We ran DFT (PBEsol) on neutral C in an interstitial position in Hf1 In2 [P4/mmm] (cell size N_atoms = 24) and found that its N(E) within ~0.4 eV of E_F is 0.584 states/eV per atom.
When Sn substituting for Si in A15 Nb3Si [Pm-3n] (1 in 8) is calculated with r2SCAN+D3(BJ), the N(E) within ~0.4 eV of E_F is 0.996 states/eV per atom.
We ran HSE06 hybrid DFT on an As dopant on a Si site (site 1 of 3) in ordered TiSi0.75Ge0.25 [P2/m] (8.33% As-doped) and found that its N(E) within ~0.4 eV of E_F is 0.373 states/eV per atom.
When a neutral vacancy on the Au sublattice (next to 4 Bi, 3 In and 1 Sb) in Au4 Bi3 In4 Sb1 [Cm] (cell size N_atoms = 36) is calculated with r2SCAN meta-GGA, the N(E) within ~0.4 eV of E_F is 0.409 states/eV per atom.